Simulation summary

| Compound | Symmetry | System | Theory | Result |
|---|---|---|---|---|
| ZnGeO₂ | C2/m | at 6 GPa | rev-vdW-DF2 | longest Zn bond length in the first coordination shell 2.218 angstrom; ΔV/V0 -6.282 % |
| MgZnO2 | Cm | +3% uniaxial strain along [001] | PBE | longest Zn bond length in the first coordination shell 2.033 angstrom; mean transverse strain ε_trans -0.991 % |
| Mg₃ZnO₄ | Pmmm | - | PBEsol | longest Zn bond length in the first coordination shell 2.138 angstrom |
| Pt₁₀Zn₃Sn₃ | Amm2 | - | PBEsol | longest Zn bond length in the first coordination shell 3.086 angstrom |
| Mg₂ZnHgSTe₃ | Pmm2 | - | r2SCAN | longest Zn bond length in the first coordination shell 2.633 angstrom |
| Cd₅ZnSSe₅ | Cm | +1.2% uniaxial strain along [010] | r2SCAN | longest Zn bond length in the first coordination shell 2.527 angstrom; mean transverse strain ε_trans -0.421 % |
| SrCaNi5Zn5 | Cmm2 | +3% uniaxial strain along [100] | PBE | longest Zn bond length in the first coordination shell 2.740 angstrom; mean transverse strain ε_trans -0.758 % |
| CdZn₃ | Pmm2 | -1.6% uniaxial strain along [010] | PBE | longest Zn bond length in the first coordination shell 3.426 angstrom; mean transverse strain ε_trans 0.784 % |